aluminum nitride, freestanding sheet, ε_biax = -1.6% in plane by DFT-HSE06 => electron affinity (EA) 2.01 eV
WMoTe4, sheet, +0.8% biaxial strain in its plane by DFT-HSE06 => electron affinity (EA) 3.68 eV
ordered H2Mg0.5Cd0.5O2, freestanding sheet, ε_biax = +1% in plane by DFT-r2SCAN => electron affinity (EA) 1.25 eV
antimony trisulfide, freestanding sheet by DFT-PBEsol => electron affinity (EA) 5.16 eV
gold(I) bromide, freestanding sheet by vdW-DF => electron affinity (EA) 5.69 eV
ScGe2SbSe5, freestanding sheet, ε_biax = +3% in plane by DFT-PBEsol (remark: doubtful) => electron affinity (EA) 4.62 eV
In2Ga4Se3S3, freestanding sheet, ε = +6% along the shortest lattice translation, zero transverse strain by HSE06@PBE (remark: doubtful) => electron affinity (EA) 4.19 eV
HfSeTe, freestanding sheet, ε_biax = +2.4% in plane by optB88-vdW => electron affinity (EA) 5.09 eV
ZrSnS4, freestanding sheet, uniaxial strain of +1% in the sheet plane, transverse to the shortest primitive vector by DFT (LDA) => electron affinity (EA) 6.52 eV
Hf2ZrS3Se3, freestanding sheet by DFT-HSE06 => electron affinity (EA) 4.86 eV
ordered Hf0.5Zr0.5Se2, freestanding sheet by HSE06@PBE => electron affinity (EA) 4.70 eV
PbSnO2, freestanding sheet, uniaxial strain of +1% in the sheet plane, transverse to the shortest primitive vector by DFT-PBE => electron affinity (EA) 2.21 eV